DFT results

[r²SCAN] CuZn₂TeO₆ in P2₁/c (remark: without LO-TO splitting): highest phonon wavenumber at q = 0 (without LO–TO splitting) = 757 1/cm
[r²SCAN] Sm₃AgSiS₇ in P6₃ (remark: signs depend on the cell's orientation): electrooptic constant r33 = 1.26 pm/V, electrooptic constant r13 = -0.35 pm/V, electrooptic constant r41 = 0.13 pm/V, electrooptic constant r51 = 0.13 pm/V
[r²SCAN] matteuccite (NaHSO₄·H₂O): H–O nearest-neighbor distance = 0.97 Å, S–O nearest-neighbor distance = 1.45 Å, Na–O nearest-neighbor distance = 2.33 Å
[r²SCAN] Bi₆ZnO₈(SO₄)₂ in C2 (remark: signs depend on the cell's orientation): d34 = 17.6 pC/N, d36 = 11.0 pC/N
[r²SCAN] SrSO₃ in P2₁/m, at 300 K: median phonon mean free path for heat conduction = 9.2 nm, median heat-carrier speed = 2.7 km/s, median relaxation time τ of the heat carriers = 3.1 ps
[HSE06 with spin–orbit coupling] α-BeH₂, p-type conduction: S at carrier concentration 1e+18 cm⁻³ and T = 300 K = 655 μV/K, S at carrier concentration 1e+19 cm⁻³ and T = 300 K = 458 μV/K, S at carrier concentration 1e+20 cm⁻³ and T = 300 K = 268 μV/K, S at carrier concentration 1e+21 cm⁻³ and T = 300 K = 106 μV/K
[HSE06 with spin–orbit coupling] Ag₂GeS₃ in Cc, CB electrons: (S²σ/τ)_max at T = 300 K = 1.8 ×10¹⁰ W/(m K² s), (S²σ/τ)_max at T = 600 K = 4.7 ×10¹⁰ W/(m K² s), (S²σ/τ)_max at T = 900 K = 8.3 ×10¹⁰ W/(m K² s)
[r2SCAN with spin–orbit coupling] MgHfN₂ in Pnma, p-type conduction: S at carrier concentration 1e+18 cm⁻³ and T = 600 K = 529 μV/K, S at carrier concentration 1e+19 cm⁻³ and T = 600 K = 333 μV/K, S at carrier concentration 1e+20 cm⁻³ and T = 600 K = 153 μV/K, S at carrier concentration 1e+21 cm⁻³ and T = 600 K = 52 μV/K